r²SCAN run on Ta substituting for Co at the Σ11 (113)[1-10] symmetric tilt grain boundary in fluorite CoSi2, one solute atom per 0.94 nm² (remark: not checked against measurements; the host has moments that may be an artifact; the fracture surfaces are metastable) finished: free-surface segregation energy from its most stable form, off the lattice sites beside an empty Co site, in bulk CoSi2 (negative if bound) (solute left where the cleavage finds it) = -1.06 eV